zinc indium gallium oxide (ZnInGaO₄) (R3m), Sc dopant on a Zn site, ordered structure, +1 charge state / HSE06 (partly with r2SCAN force constants) + T-matrix (remark: not checked against measurements; the defect's scattering is probably a little low; a charged defect's resonance can depend on the cell's size; the real, disordered material conducts heat much less well) / lowest resonant phonon-scattering frequency (sharp or broad, from the scattering phase shifts): 3.0 THz
activated complex in the gas-phase protolytic reaction between Nb(CH₃O)F₄ and CH₃OH that yields Nb(CH₃O)₂F₃ and HF, on the singlet potential energy surface / ωB97X-D3(BJ) / H-F distance (forming bond): 1.07 Å / H-F Mayer bond order (forming bond): 0.62
(0001) face of hexagonal-phase La₂O₃ after hydroxylation, with OH at an areal density of 10.0 nm⁻², C atom (in C8H24N4Ta; bonded to 3 H and N; one of 8 alike) of the adsorbed product of the step O-H* + Ta(NMe2)5 → O-Ta(NMe2)4* + HNMe2, adsorbate coverage of 0.83 per nm² / HSE06 ΔSCF on r2SCAN+rVV10 geometries (remark: not checked against measurements; one of several forms of this termination; the surface is metastable, as it has a lower form; the product may have lower forms; a little less sure, as it converged slowly) / core-level C 1s binding-energy shift (relative to C bonded to 3 H and N in gaseous Ta(NMe2)5): -1.33 eV
amorphous Ga-Zn oxide (Ga:Zn = 1:5), Zn atom (neighbours O at 1.96, 1.96, 2.00 and 2.17 Å; nearest metal Zn at 2.77 Å), defect-free, quenched sample 7 / r2SCAN ΔSCF (remark: not checked against measurements; a learned potential made the glass) / core-level Zn 2p binding-energy shift (relative to its element's mean in the defect-free film): 0.06 eV
gaseous Cu(OH)(iPr-amd), name: (N,N'-diisopropylacetamidinato)(hydroxo)copper / B2GP-PLYP-D3(BJ)//ωB97X-D3(BJ) (remark: not checked against measurements) / vertical ionization energy: 7.64 eV / adiabatic ionization energy: 7.39 eV / anion vertical detachment energy (the anion is rearranged): 3.15 eV
4H-SiC, F–As defect pair (F_{C}–As_{Si}), 4H polytype, charge +1, spin 1/2, on the hexagonal site of Si and the quasi-cubic site of C, about C1 symmetry, nucleus: Si with 4 C at 1.88 to 1.90 Å, 3.11 Å from the atom with the most spin / HSE (remark: the isotropic part lacks core polarization) / principal ²⁹Si hyperfine value (smallest in size): -24.2 MHz / principal ²⁹Si hyperfine value (middle in size): -24.7 MHz / principal ²⁹Si hyperfine value (largest in size): -30.6 MHz
monoclinic HfO2 (P21/c), N on O's site next to interstitial Cu, charge +1, spin 1/2, on the O site with 3 Hf at a mean 2.08 Å, about C1 symmetry, nucleus: Cu with 1 N at 1.90 Å, 3 O at 1.94 to 1.95 Å and 2 Hf at 2.52 to 2.54 Å, part of the defect and with the most spin / DD-PBE0 on HSE06 geometries (remark: transition-metal guests' couplings missed their lab check; much of the isotropic part may be the PAW potential's error; the orbital term is left out, and may be large) / isotropic ⁶³Cu hyperfine coupling a: -228 MHz
c-BN, vacancy–C defect pair (V_{N}–C_{N}), charge state +2, Cs symmetry / r²SCAN / bond length C-B (the shortest at the defect): 1.479 Å / net spin moment: 0 μB
amorphous In-Ga oxide (In:Ga = 1:1), In atom (neighbours O at 2.07, 2.07, 2.13, 2.17 and 2.18 Å; nearest metal Ga at 3.14 Å; 2.66 Å from the defect) at interstitial H (charge +1; as a hydroxyl; nearest metals In at 2.7 Å, In at 2.7 Å, In at 2.8 Å, Ga at 3.0 Å and Ga at 3.4 Å) / r²SCAN (remark: such values missed their lab check, which had only other elements; a learned potential made the glass; the sign means little, as η is near 1) / quadrupole coupling C_Q of ¹¹⁵In: 68 MHz / field-gradient asymmetry η: 0.87
rutile GeO2 (P42/mnm), Pd on Ge's site, charge 0, atom: Ge with 6 O at 1.86 to 1.92 Å, 2.9 Å from the defect / HSE06 ΔSCF on r2SCAN geometries (remark: such values missed their lab check) / core-level Ge 2p binding-energy shift (relative to the perfect crystal): -0.15 eV
ScAl (Pm-3m), Re on Sc's site, rich limits set by the pure elements or spontaneous vacancies, ignoring other compounds / r²SCAN (remark: not checked against measurements) / solution energy (Sc-rich, Re from bulk Re): 1.77 eV / solution energy (Al-rich, Re from bulk Re): 0.79 eV
fluorinated (010)-oriented beta-phase Ga₂O₃, fluorine areal density 11.6×10¹⁴ cm⁻², ligand transfer F* + SiF3Cl → Cl* + SiF4, which hands Cl to a top Ga atom (originally bonded to 3 F and 2 O), A = 1.37 nm² per surface cell / r2SCAN+rVV10 (remark: not checked against measurements; the surface is metastable, as it has a lower form) / energy of the most strongly bound state found (relative to the separated reactants): -1.69 eV
bare Ru(0001), C atom (bonded to O and 2 C, and to Ru of the surface; C-O 1.39 Å, C-C 1.46 to 1.51 Å, C-surface Ru 2.32 Å; one of 2 alike) of intact adsorbed Ru(acac)3, coverage 0.63 per nm² / PBEsol ΔSCF on r2SCAN+rVV10 geometries (remark: its lab check passed, but had no case like this; partly dissociated, with a bond stretched by over 18%) / core-level C 1s binding energy (from the Fermi level, calibrated to one measured line): 285.39 eV
N on O's site with added F near the interface of amorphous HfO2 on amorphous In2O3, 0.6 Å into the amorphous In2O3 from interface 1 / HSE (remark: one site in one model; one charge is only metastable; the glass itself may hold the carrier; the defect moves or rebonds away from this site; an unsure charge correction; its depth differs with its charge; this method missed its lab check) / transition level above valence band of amorphous In2O3 (+4/+3): 2.48 eV / transition level above valence band of amorphous In2O3 (+4/-2): 2.42 eV
CH3 adsorbed on Al-terminated NiAl(100) / r2SCAN+rVV10//rev-vdW-DF2 (remark: the same calculation in rev-vdW-DF2 missed its lab check on binding energies) / harmonic free energy of adsorption at 10 Pa (200 °C): -1.45 eV / harmonic free energy of adsorption at 10 Pa (300 °C): -1.22 eV / harmonic free energy of adsorption at 10 Pa (400 °C): -1.00 eV
outward hopping of atomic P at the Pt(111) facet, 2.1 P/nm², subsurface (≤ 2.15 Å deep) → surface, most stable site of each / r2SCAN+rVV10 + harmonic transition-state theory on rescaled rev-vdW-DF2 geometries and vibrations (remark: not checked against measurements; the highest saddle may be that of a move along the surface) / log10 of the rate constant in s⁻¹ (200 °C): 8.1 / log10 of the rate constant in s⁻¹ (300 °C): 9.0 / log10 of the rate constant in s⁻¹ (400 °C): 9.6